Computed values

We ran GGA-PBEsol on GdY₃Cu₂O₈ (Amm2) (remark: doubtful: the cell and its end members may not have kept one structure) and found that its ΔE_mix vs. I4/mmm Gd₂CuO₄ and I4/mmm Y₂CuO₄ is 0.311 meV atom⁻¹.